Computed values

Cd8S4Se3Te in Pm, +2% uniaxial strain along [001]
functional: Stillinger-Weber (force field)
energy difference ΔE with respect to the unstrained lattice: 2.992 meV per atom
tension-positive uniaxial stress: 1.790 GPa

CdSiN2 in No. 160
functional: MACE-MPA-0 (machine-learned potential)
average volume per atom: 12.6 Å3/atom

alpha-molybdenum disilicide, (110) biaxial strain, ε = -0.75%
functional: PBE
lowest optical phonon frequency at Γ (imaginary shown as negative): 264.2 cm^-1

YSc2Ga2N5 in No. 44, +1.6% [001] uniaxial strain, lateral dimensions fixed
functional: r2SCAN
average nearest-neighbor distance: 2.182 angstrom
shortest bond length from Y to its first coordination sphere: 2.294 angstrom
maximum first-shell bond length around yttrium: 2.439 angstrom